Simulation summary

transition-state theory on rev-vdW-DF2//r2SCAN+rVV10 run on amorphous HfO2 with 6.7 OH per nm², reaction Hf(NMe2)4 → HfC8H24N4(H)* (in which the surface's O-H bond parts, with what it took from the surface in brackets; Hf(NMe2)4 = tetrakis(dimethylamido)hafnium) at a full inhibitor layer of FC6H4NH2 (bound by FC6H4NH2 + OH* → C6H5NF* + H2O; 3.3 per nm²), less one molecule per cell,, 1.19 nm² cell, gas at 10 Pa (remark: not checked against measurements; from a constrained structure, not a true saddle; one patch of a glass that a learned potential made; the product can fall back, so it assumes a further step that takes 1 s; with estimated vibrations) finished: log10 of the net rate per site in s⁻¹ at 150 °C, for this reaction in the absence of competing ones = -8.1, log10 of the net rate per site in s⁻¹ at 250 °C, for this reaction in the absence of competing ones = -10.5, log10 of the net rate per site in s⁻¹ at 350 °C, for this reaction in the absence of competing ones = -12.1